First-principles data

Within HSE06 + SOC, the junction between CdSe and CdSe<sub>1−x</sub>Te<sub>x</sub> (x = 0.3125) (substrate: CdSe(001)) is found to have an E<sub>c</sub>(CdSe<sub>0.6875</sub>Te<sub>0.3125</sub>) - E<sub>c</sub>(CdSe) of 0.140 eV, an E<sub>v</sub>(CdSe) - E<sub>v</sub>(CdSe<sub>0.6875</sub>Te<sub>0.3125</sub>) of -0.437 eV, a calculated band gap E<sub>g</sub> of CdSe of 1.39 eV and a calculated band gap E<sub>g</sub> of CdSe<sub>0.6875</sub>Te<sub>0.3125</sub> of 1.09 eV.

Within HSE06 + SOC, the junction between GaAs<sub>1−x</sub>Sb<sub>x</sub> (x = 0.5625) and Al<sub>0.6875</sub>Ga<sub>0.3125</sub>As<sub>0.4375</sub>Sb<sub>0.5625</sub> (substrate: GaAs<sub>0.4375</sub>Sb<sub>0.5625</sub>(001)) is found to have an E<sub>c</sub>(Al<sub>0.6875</sub>Ga<sub>0.3125</sub>As<sub>0.4375</sub>Sb<sub>0.5625</sub>) - E<sub>c</sub>(GaAs<sub>0.4375</sub>Sb<sub>0.5625</sub>) of 0.534 eV, an E<sub>v</sub>(GaAs<sub>0.4375</sub>Sb<sub>0.5625</sub>) - E<sub>v</sub>(Al<sub>0.6875</sub>Ga<sub>0.3125</sub>As<sub>0.4375</sub>Sb<sub>0.5625</sub>) of 0.305 eV, a calculated band gap E<sub>g</sub> of GaAs<sub>0.4375</sub>Sb<sub>0.5625</sub> of 0.675 eV and a calculated band gap E<sub>g</sub> of Al<sub>0.6875</sub>Ga<sub>0.3125</sub>As<sub>0.4375</sub>Sb<sub>0.5625</sub> of 1.51 eV.

Within HSE06 + SOC, the junction between InSb and In<sub>x</sub>Al<sub>1−x</sub>Sb (x = 0.8125) (substrate: InSb(110)) is found to have an E<sub>c</sub>(In<sub>0.8125</sub>Al<sub>0.1875</sub>Sb) - E<sub>c</sub>(InSb) of 0.144 eV, an E<sub>v</sub>(InSb) - E<sub>v</sub>(In<sub>0.8125</sub>Al<sub>0.1875</sub>Sb) of 0.0542 eV, a calculated band gap E<sub>g</sub> of InSb of 0.0771 eV and a calculated band gap E<sub>g</sub> of In<sub>0.8125</sub>Al<sub>0.1875</sub>Sb of 0.275 eV.

Within HSE06 + SOC, the junction between Zn<sub>x</sub>Cd<sub>1−x</sub>Se (x = 0.5) and Zn<sub>0.125</sub>Cd<sub>0.5</sub>Mg<sub>0.375</sub>S<sub>0.8125</sub>Se<sub>0.1875</sub> (substrate: InP(001)) is found to have an E<sub>c</sub>(Zn<sub>0.125</sub>Cd<sub>0.5</sub>Mg<sub>0.375</sub>S<sub>0.8125</sub>Se<sub>0.1875</sub>) - E<sub>c</sub>(Zn<sub>0.5</sub>Cd<sub>0.5</sub>Se) of 0.263 eV, an E<sub>v</sub>(Zn<sub>0.5</sub>Cd<sub>0.5</sub>Se) - E<sub>v</sub>(Zn<sub>0.125</sub>Cd<sub>0.5</sub>Mg<sub>0.375</sub>S<sub>0.8125</sub>Se<sub>0.1875</sub>) of 0.631 eV, a calculated band gap E<sub>g</sub> of Zn<sub>0.5</sub>Cd<sub>0.5</sub>Se of 1.75 eV and a calculated band gap E<sub>g</sub> of Zn<sub>0.125</sub>Cd<sub>0.5</sub>Mg<sub>0.375</sub>S<sub>0.8125</sub>Se<sub>0.1875</sub> of 2.64 eV.

β-Al0.25In0.25Ga1.5O3/β-Ga2O3 on β-Al0.25In0.25Ga1.5O3(010) was studied in a dielectric-dependent hybrid + SOC, where its E<sub>c</sub>(β-Ga<sub>2</sub>O<sub>3</sub>) - E<sub>c</sub>(β-Al<sub>0.25</sub>In<sub>0.25</sub>Ga<sub>1.5</sub>O<sub>3</sub>) equals -0.0241 eV, its calculated band gap E<sub>g</sub> of β-Al<sub>0.25</sub>In<sub>0.25</sub>Ga<sub>1.5</sub>O<sub>3</sub> equals 4.94 eV and its calculated band gap E<sub>g</sub> of β-Ga<sub>2</sub>O<sub>3</sub> equals 4.92 eV.

Hg0.1875Zn0.8125Se/Cd0.25Mg0.75S on GaAs(001) was studied in HSE06 + SOC, where its E<sub>c</sub>(Cd<sub>0.25</sub>Mg<sub>0.75</sub>S) - E<sub>c</sub>(Hg<sub>0.1875</sub>Zn<sub>0.8125</sub>Se) equals 0.613 eV, its E<sub>v</sub>(Hg<sub>0.1875</sub>Zn<sub>0.8125</sub>Se) - E<sub>v</sub>(Cd<sub>0.25</sub>Mg<sub>0.75</sub>S) equals 1.43 eV, its calculated band gap E<sub>g</sub> of Hg<sub>0.1875</sub>Zn<sub>0.8125</sub>Se equals 1.66 eV and its calculated band gap E<sub>g</sub> of Cd<sub>0.25</sub>Mg<sub>0.75</sub>S equals 3.71 eV.

the junction between AlAs and In<sub>0.4375</sub>Al<sub>0.3125</sub>Ga<sub>0.25</sub>P (substrate: GaAs(001)) was studied in HSE06 + SOC, where its E<sub>c</sub>(In<sub>0.4375</sub>Al<sub>0.3125</sub>Ga<sub>0.25</sub>P) - E<sub>c</sub>(AlAs) equals 0.0686 eV, its E<sub>v</sub>(AlAs) - E<sub>v</sub>(In<sub>0.4375</sub>Al<sub>0.3125</sub>Ga<sub>0.25</sub>P) equals 0.107 eV, its calculated band gap E<sub>g</sub> of AlAs equals 1.97 eV and its calculated band gap E<sub>g</sub> of In<sub>0.4375</sub>Al<sub>0.3125</sub>Ga<sub>0.25</sub>P equals 2.15 eV.

the junction between Si<sub>1−x</sub>Ge<sub>x</sub> (x = 0.21875) and Si (substrate: Si(001)) was studied in HSE06 + SOC, where its E<sub>c</sub>(Si) - E<sub>c</sub>(Si<sub>0.78125</sub>Ge<sub>0.21875</sub>) equals -0.0639 eV, its E<sub>v</sub>(Si<sub>0.78125</sub>Ge<sub>0.21875</sub>) - E<sub>v</sub>(Si) equals 0.231 eV, its calculated band gap E<sub>g</sub> of Si<sub>0.78125</sub>Ge<sub>0.21875</sub> equals 0.956 eV and its calculated band gap E<sub>g</sub> of Si equals 1.12 eV.

Within HSE06 + SOC, the junction between Al<sub>0.125</sub>Ga<sub>0.875</sub>As<sub>0.375</sub>Sb<sub>0.625</sub> and GaAs<sub>1−x</sub>Sb<sub>x</sub> (x = 0.4375) (substrate: InP(110)) is found to have an E<sub>c</sub>(GaAs<sub>0.5625</sub>Sb<sub>0.4375</sub>) - E<sub>c</sub>(Al<sub>0.125</sub>Ga<sub>0.875</sub>As<sub>0.375</sub>Sb<sub>0.625</sub>) of -0.297 eV, an E<sub>v</sub>(Al<sub>0.125</sub>Ga<sub>0.875</sub>As<sub>0.375</sub>Sb<sub>0.625</sub>) - E<sub>v</sub>(GaAs<sub>0.5625</sub>Sb<sub>0.4375</sub>) of 0.102 eV, a calculated band gap E<sub>g</sub> of Al<sub>0.125</sub>Ga<sub>0.875</sub>As<sub>0.375</sub>Sb<sub>0.625</sub> of 0.848 eV and a calculated band gap E<sub>g</sub> of GaAs<sub>0.5625</sub>Sb<sub>0.4375</sub> of 0.653 eV.

the junction between Zn<sub>0.875</sub>Mg<sub>0.125</sub>S<sub>0.125</sub>Te<sub>0.875</sub> and Cd<sub>0.8125</sub>Mg<sub>0.1875</sub>S<sub>0.1875</sub>Se<sub>0.8125</sub> (substrate: InP(001)) was studied in HSE06 + SOC, where its E<sub>c</sub>(Cd<sub>0.8125</sub>Mg<sub>0.1875</sub>S<sub>0.1875</sub>Se<sub>0.8125</sub>) - E<sub>c</sub>(Zn<sub>0.875</sub>Mg<sub>0.125</sub>S<sub>0.125</sub>Te<sub>0.875</sub>) equals -1.15 eV, its E<sub>v</sub>(Zn<sub>0.875</sub>Mg<sub>0.125</sub>S<sub>0.125</sub>Te<sub>0.875</sub>) - E<sub>v</sub>(Cd<sub>0.8125</sub>Mg<sub>0.1875</sub>S<sub>0.1875</sub>Se<sub>0.8125</sub>) equals 0.988 eV, its calculated band gap E<sub>g</sub> of Zn<sub>0.875</sub>Mg<sub>0.125</sub>S<sub>0.125</sub>Te<sub>0.875</sub> equals 1.97 eV and its calculated band gap E<sub>g</sub> of Cd<sub>0.8125</sub>Mg<sub>0.1875</sub>S<sub>0.1875</sub>Se<sub>0.8125</sub> equals 1.81 eV.

Within HSE06 + SOC, the junction between Si<sub>1−x</sub>Ge<sub>x</sub> (x = 0.40625) and Si<sub>1−x</sub>Ge<sub>x</sub> (x = 0.875) (substrate: Ge<sub>0.90625</sub>Sn<sub>0.09375</sub>(001)) is found to have an E<sub>c</sub>(Si<sub>0.125</sub>Ge<sub>0.875</sub>) - E<sub>c</sub>(Si<sub>0.59375</sub>Ge<sub>0.40625</sub>) of 0.489 eV, an E<sub>v</sub>(Si<sub>0.59375</sub>Ge<sub>0.40625</sub>) - E<sub>v</sub>(Si<sub>0.125</sub>Ge<sub>0.875</sub>) of -0.221 eV, a calculated band gap E<sub>g</sub> of Si<sub>0.59375</sub>Ge<sub>0.40625</sub> of 0.360 eV and a calculated band gap E<sub>g</sub> of Si<sub>0.125</sub>Ge<sub>0.875</sub> of 0.627 eV.

Si0.96875Sn0.03125/Si0.5Ge0.5 on Ge(001) was studied in HSE06 + SOC, where its E<sub>c</sub>(Si<sub>0.5</sub>Ge<sub>0.5</sub>) - E<sub>c</sub>(Si<sub>0.96875</sub>Sn<sub>0.03125</sub>) equals 0.359 eV, its E<sub>v</sub>(Si<sub>0.96875</sub>Sn<sub>0.03125</sub>) - E<sub>v</sub>(Si<sub>0.5</sub>Ge<sub>0.5</sub>) equals -0.192 eV, its calculated band gap E<sub>g</sub> of Si<sub>0.96875</sub>Sn<sub>0.03125</sub> equals 0.500 eV and its calculated band gap E<sub>g</sub> of Si<sub>0.5</sub>Ge<sub>0.5</sub> equals 0.668 eV.

Si0.09375Ge0.90625/In0.0625Al0.9375As0.3125P0.6875 on GaAs(110) was studied in HSE06 + SOC (remark: this method failed a lab check: barrier for electrons), where its E<sub>c</sub>(In<sub>0.0625</sub>Al<sub>0.9375</sub>As<sub>0.3125</sub>P<sub>0.6875</sub>) - E<sub>c</sub>(Si<sub>0.09375</sub>Ge<sub>0.90625</sub>) equals -0.109 eV.

the junction between Zn<sub>x</sub>Cd<sub>1−x</sub>Se (x = 0.375) and Zn<sub>0.25</sub>Cd<sub>0.4375</sub>Mg<sub>0.3125</sub>S<sub>0.6875</sub>Se<sub>0.125</sub>Te<sub>0.1875</sub> (substrate: InP(001)) was studied in HSE06 + SOC, where its E<sub>c</sub>(Zn<sub>0.25</sub>Cd<sub>0.4375</sub>Mg<sub>0.3125</sub>S<sub>0.6875</sub>Se<sub>0.125</sub>Te<sub>0.1875</sub>) - E<sub>c</sub>(Zn<sub>0.375</sub>Cd<sub>0.625</sub>Se) equals 0.368 eV, its E<sub>v</sub>(Zn<sub>0.375</sub>Cd<sub>0.625</sub>Se) - E<sub>v</sub>(Zn<sub>0.25</sub>Cd<sub>0.4375</sub>Mg<sub>0.3125</sub>S<sub>0.6875</sub>Se<sub>0.125</sub>Te<sub>0.1875</sub>) equals 0.116 eV, its calculated band gap E<sub>g</sub> of Zn<sub>0.375</sub>Cd<sub>0.625</sub>Se equals 1.62 eV and its calculated band gap E<sub>g</sub> of Zn<sub>0.25</sub>Cd<sub>0.4375</sub>Mg<sub>0.3125</sub>S<sub>0.6875</sub>Se<sub>0.125</sub>Te<sub>0.1875</sub> equals 2.10 eV.

Al0.875Ga0.125As/GaAs on GaAs(001) was studied in HSE06 + SOC, where its E<sub>c</sub>(GaAs) - E<sub>c</sub>(Al<sub>0.875</sub>Ga<sub>0.125</sub>As) equals -0.152 eV, its E<sub>v</sub>(Al<sub>0.875</sub>Ga<sub>0.125</sub>As) - E<sub>v</sub>(GaAs) equals -0.509 eV, its calculated band gap E<sub>g</sub> of Al<sub>0.875</sub>Ga<sub>0.125</sub>As equals 1.96 eV and its calculated band gap E<sub>g</sub> of GaAs equals 1.30 eV.

Within HSE06 + SOC, the junction between Hg<sub>0.6875</sub>Mg<sub>0.3125</sub>S<sub>0.5</sub>Te<sub>0.5</sub> and MgSe<sub>1−x</sub>Te<sub>x</sub> (x = 0.625) (substrate: Zn<sub>0.25</sub>Mg<sub>0.75</sub>Te(001)) is found to have an E<sub>c</sub>(MgSe<sub>0.375</sub>Te<sub>0.625</sub>) - E<sub>c</sub>(Hg<sub>0.6875</sub>Mg<sub>0.3125</sub>S<sub>0.5</sub>Te<sub>0.5</sub>) of 1.70 eV, an E<sub>v</sub>(Hg<sub>0.6875</sub>Mg<sub>0.3125</sub>S<sub>0.5</sub>Te<sub>0.5</sub>) - E<sub>v</sub>(MgSe<sub>0.375</sub>Te<sub>0.625</sub>) of 0.440 eV, a calculated band gap E<sub>g</sub> of Hg<sub>0.6875</sub>Mg<sub>0.3125</sub>S<sub>0.5</sub>Te<sub>0.5</sub> of 0.645 eV and a calculated band gap E<sub>g</sub> of MgSe<sub>0.375</sub>Te<sub>0.625</sub> of 2.79 eV.